one NH3 molecule on free-standing graphene with a six-atom hole (one ring), physically adsorbed by RPBE-D3(0) on r2SCAN+rVV10 geometries (remark: the molecule can also react with the sheet) → size of the largest atomic moment that opposes the main one (in its PAW sphere) 0.52 μB, size of the largest atomic moment (in its PAW sphere) 0.53 μB
one helium atom on suspended defect-free monolayer 1H-WSe₂, in its well within the opening by HSE06-D3(BJ) on r2SCAN+rVV10 geometries → size of the largest atomic moment that opposes the main one (in its PAW sphere) 0.68 μB, size of the largest atomic moment (in its PAW sphere) 0.68 μB, theoretical gap between the filled and empty levels at Γ (in a periodic sheet of 81 atoms) 1.49 eV